{"compound": "Mo(CO)⁻ formation from gaseous Mo(CO)(NH3) by electron-induced dipolar dissociation with loss of NH3⁺", "method": "PBE0-D3(BJ)//ωB97X-D3(BJ)", "remark": "not checked against measurements; a ground state's spin is unsure", "thermochemical threshold energy at 0 K [eV]": 10.44}
{"compound": "gas-phase ion-pair formation e⁻ + AlMe2(nPr) → AlMe(nPr)⁺ + CH3⁻ + e⁻", "method": "r2SCAN-D4//ωB97X-D3(BJ)", "remark": "not checked against measurements", "thermochemical threshold energy at 0 K [eV]": 9.35}
{"compound": "the gas-phase dissociative electron attachment e⁻ + B2(OH)4 → HOBB(OH)2⁻ + OH", "system": "parent molecule: tetrahydroxydiboron", "method": "r2SCAN-D4//ωB97X-D3(BJ)", "remark": "not checked against measurements; a ground state's spin is unsure", "thermochemical threshold energy at 0 K [eV]": 6.10}
{"compound": "electron-induced dipolar dissociation of gaseous CFBrI into F⁻ and CBrI⁺", "method": "CCSD(T)//ωB97X-D3(BJ)", "remark": "not checked against measurements", "thermochemical threshold energy at 0 K [eV]": 9.29}
{"compound": "gas-phase dissociative electron attachment e⁻ + Sb(NMe2)2 → Sb(NMe2)⁻ + NMe2", "method": "CCSD(T)//ωB97X-D3(BJ)", "remark": "not checked against measurements", "thermochemical threshold energy at 0 K [eV]": 1.05}
{"compound": "the gas-phase dissociative ionization e⁻ + ZrHF → ZrF + H⁺ + 2 e⁻", "method": "r2SCAN-D4//ωB97X-D3(BJ)", "remark": "not checked against measurements; a ground state's spin is unsure", "thermochemical threshold energy at 0 K [eV]": 16.69}
{"compound": "the gas-phase ion-pair formation e⁻ + WOCl4 → WCl4⁺ + O⁻ + e⁻", "method": "r2SCAN-D4//ωB97X-D3(BJ)", "remark": "not checked against measurements", "thermochemical threshold energy at 0 K [eV]": 12.84}
{"compound": "dissociation of an isolated WF5(OH) molecule into WF4(OH) and F⁻ upon capture of a free electron", "method": "r2SCAN-D4//ωB97X-D3(BJ)", "remark": "not checked against measurements", "thermochemical threshold energy at 0 K [eV]": 1.86}
{"compound": "the gas-phase dissociative ionization e⁻ + GaMe2(dmp) → GaMe2⁺ + dmp + 2 e⁻", "system": "dmp: 3-dimethylaminopropyl", "method": "r2SCAN-D4//ωB97X-D3(BJ)", "remark": "not checked against measurements", "thermochemical threshold energy at 0 K [eV]": 9.58}
{"compound": "dissociative electron attachment to gas-phase AsH2Br yielding AsH2⁻ + Br", "method": "r2SCAN-D4//ωB97X-D3(BJ)", "remark": "not checked against measurements", "thermochemical threshold energy at 0 K [eV]": 1.46}
{"compound": "dissociative electron attachment to gas-phase SiCl2I2 yielding SiCl2I⁻ + I", "method": "CCSD(T)//ωB97X-D3(BJ)", "remark": "not checked against measurements", "thermochemical threshold energy at 0 K [eV]": -0.11}
{"compound": "gas-phase dissociative electron attachment e⁻ + SiH3(dmae) → SiH2(dmae) + H⁻", "system": "dmae: 2-dimethylaminoethoxo", "method": "PBE0-D3(BJ)//ωB97X-D3(BJ)", "remark": "not checked against measurements", "thermochemical threshold energy at 0 K [eV]": 3.02}
{"compound": "the gas-phase dissociative ionization e⁻ + Si(tBu)F3 → SiF3⁺ + tBu + 2 e⁻", "method": "r2SCAN-D4//ωB97X-D3(BJ)", "remark": "not checked against measurements", "thermochemical threshold energy at 0 K [eV]": 12.78}
{"compound": "the gas-phase ion-pair formation e⁻ + SnH3(NH2) → SnH3⁺ + NH2⁻ + e⁻", "method": "B2GP-PLYP-D3(BJ)//ωB97X-D3(BJ)", "remark": "not checked against measurements", "thermochemical threshold energy at 0 K [eV]": 10.03}
{"compound": "the gas-phase dissociative ionization e⁻ + BCl(NMe2) → B(NMe2) + Cl⁺ + 2 e⁻", "method": "ωB97M-V//ωB97X-D3(BJ)", "remark": "not checked against measurements", "thermochemical threshold energy at 0 K [eV]": 16.63}
{"compound": "dissociative electron attachment to gas-phase TaClBr yielding TaCl⁻ + Br", "method": "B2GP-PLYP-D3(BJ)//ωB97X-D3(BJ)", "remark": "not checked against measurements; includes a large, rough spin-orbit shift; a ground state's spin is unsure", "thermochemical threshold energy at 0 K [eV]": 3.36}
{"compound": "gas-phase ion-pair process e + H2S2 → SH⁺ + SH⁻ + e", "system": "parent molecule: disulfane", "method": "B2GP-PLYP-D3(BJ)//ωB97X-D3(BJ)", "remark": "not checked against measurements", "thermochemical threshold energy at 0 K [eV]": 10.67}
{"compound": "dissociative electron attachment to gas-phase PdOCl yielding PdCl⁻ + O", "method": "CCSD(T)//ωB97X-D3(BJ)", "remark": "not checked against measurements", "thermochemical threshold energy at 0 K [eV]": 0.50}
{"compound": "gas-phase dissociative ionization e⁻ + Hdmamp → (CH3)2NCH2C(CH3)2 + OH⁺ + 2 e⁻", "system": "parent molecule: 1-dimethylamino-2-methyl-2-propanol", "method": "ωB97M-V//ωB97X-D3(BJ)", "thermochemical threshold energy at 0 K [eV]": 17.01}
{"compound": "gas-phase dissociative electron attachment e⁻ + In(allyl)2 → In(allyl)⁻ + allyl", "method": "PBE0-D3(BJ)//ωB97X-D3(BJ)", "remark": "not checked against measurements", "thermochemical threshold energy at 0 K [eV]": 0.04}
{"compound": "the gas-phase dissociative electron attachment e⁻ + Al(iPr)Cl2 → Al(iPr)Cl⁻ + Cl", "method": "PBE0-D3(BJ)//ωB97X-D3(BJ)", "remark": "not checked against measurements", "thermochemical threshold energy at 0 K [eV]": 3.48}
{"compound": "H-atom loss on electron ionization of gaseous CH3F (products: CH2F⁺ + H + 2 e⁻)", "method": "PBE0-D3(BJ)//ωB97X-D3(BJ)", "thermochemical threshold energy at 0 K [eV]": 13.28}
{"compound": "dissociative ionization of gaseous CoBr(CO)3 by electron impact to give CoBr(CO)2 + CO⁺ + 2 e⁻", "method": "ωB97M-V//ωB97X-D3(BJ)", "remark": "not checked against measurements; a ground state's spin is unsure", "thermochemical threshold energy at 0 K [eV]": 15.04}
{"compound": "dissociation of an isolated CHClI molecule into CHI and Cl⁻ upon capture of a free electron", "method": "B2GP-PLYP-D3(BJ)//ωB97X-D3(BJ)", "remark": "not checked against measurements; a ground state's spin is unsure", "thermochemical threshold energy at 0 K [eV]": 0.22}